First-principles data

When CaF2-type CoSi<sub>2</sub>(110) surface (9.4 Å film) is calculated with r²SCAN (remark: doubtful: it includes the strain energy of another functional's geometry), the surface energy per unit area is 1.9 J m⁻².